crystal, symmetry, system, functional, mean atomic volume [Å3/atom]
Mg2ZrTiO6, R3, under biaxial strain of +2.4% in the (11-20) plane, GGA-PBEsol, 11.1
Ca3ZnO, Pm-3m, under biaxial strain of +2% in the (110) plane, HISS, 23.3
SnPtS4, P-4m2, under uniaxial strain of +3% in the [001] direction, HSE, 22.2
ordered HgSe0.5Te0.5, Cm, -, r²SCAN, 32.5
In4AsSb3, I-42m, -, r²SCAN, 33.5
Ca2Ga2O5, Ima2, under uniaxial strain of -1.2% in the [010] direction, GGA-PBEsol, 12.0
ordered Mg0.25Cd0.75O, Pmmm, under biaxial strain of -1.5% in the (001) plane, r²SCAN, 12.1
Lu2SSe2, Imm2, -, r²SCAN, 26.5